Task: estimate the HSE06 result for Ca4N2BrI in R-3m.
Answer: heat of formation -1.38 eV/atom

Task: estimate the rev-vdW-DF2 result for SrC2 in P42/mnm.
Answer: heat of formation -0.03 eV/atom
Experiment gives SrC2 (tetragonal, I4/mmm) a formation enthalpy of -84 kJ/mol.

Task: estimate the WC result for NbAlO4 in I41md (remark: doubtful: it includes the strain energy of another functional's geometry).
Answer: heat of formation -2.86 eV/atom

Q: What does r2SCAN+SOC give for InScSr in P4/nmm?
A: The heat of formation is -0.45 eV/atom.

Q: What does PET-OMat-S (machine-learned potential) give for Li2ZnGeTe4 in I-4?
A: The heat of formation is -0.54 eV/atom.

Q: What does r2SCAN give for NiMg2O3 in Immm?
A: The heat of formation is -2.38 eV/atom.

Q: What does PBEsol give for Pt3Ta in P4/mmm?
A: The heat of formation is -0.46 eV/atom.

Task: estimate the r2SCAN result for MgIn2Te4 in I-42m.
Answer: heat of formation -0.64 eV/atom

Task: estimate the r2SCAN result for MgGePAs in I212121.
Answer: heat of formation -0.38 eV/atom

Q: What does r2SCAN give for RhNaCs2Cl6 in Fm-3m?
A: The heat of formation is -1.73 eV/atom.

Task: estimate the SCAN+rVV10 result for BiKSSe in R3m.
Answer: heat of formation -0.87 eV/atom

Task: estimate the r2SCAN+D3(BJ) result for HfRuBr6 in P-31m.
Answer: heat of formation -1.33 eV/atom